Simulation summary

According to PET-OMAD-S (machine-learned potential), W3NbMo2Pt2 [I212121] has a speed of sound (shear waves, polycrystal) of 2.206 km/s and a Debye temperature derived from elastic moduli of 296.5 K.
At the rVV10 level, a 2D slab of AsP [C2/m] (3 layers) shows an ionisation energy of 4.93 eV.
At the SCAN+rVV10 level, a neutral scandium-on-palladium antisite defect in Sc$_2$Pd$_2$Sn [R-3m] (35-atom cell, from the pure elements) (remark: doubtful: it includes the strain energy of another functional's geometry) shows an energy of formation of 1.60 eV.
According to BEEF-vdW, a (110)-oriented film of Ca$_2$Sn$_2$AsP (about 12 Å thick, with Ba for the outermost Ca) has a work function of 3.11 eV.
At the HSE06 level, SrInN(100) [P4/nmm] (7.7 Å film) (remark: doubtful: this k-mesh is coarse for a metal) shows an electron affinity χ of 3.08 eV.
According to MACE-MPA-0 (machine-learned potential), NbWOs6 [P-3m1] has a formation energy from the elements of -0.09 eV/atom.
At the MVS level, a platinum atom occupying a palladium lattice site (site 1 of 3) in Pd$_4$NiCuSn$_2$ [Pmmm] (12.5% Pt) shows an electronic DOS in a window of about ±0.4 eV centered on the Fermi energy of 0.366 states/eV per atom.
According to LDA, a germanium atom occupying a selenium lattice site in 2H beta-GaSe (1 in 16) (remark: doubtful: it includes the strain energy of another functional's geometry) has an energy of substitution of 2.53 eV.
According to r²SCAN, Y$_5$Bi$_4$Se(110) [I4/m] (20.6 Å film) has a surface energy σ of 0.83 J m-2.
At the HSE06 level, a (001)-oriented film of ordered Ta$_{0.8}$Nb$_{0.2}$C (about 9 Å thick, with Hf for the outermost Ta) shows a calculated E$_g$ of 0.00 eV.
According to r²SCAN, the (001) surface of RhPt2Bi4 [C2/m] (12.1 Å film) has a surface energy σ of 1.04 J m-2.
At the r2SCAN+D3(BJ) level, the (110) surface of YAg8 [I4/mmm] (6.2 Å film) shows an electronic DOS in a window of about ±0.2 eV centered on the Fermi energy of 0.370 states/eV per atom.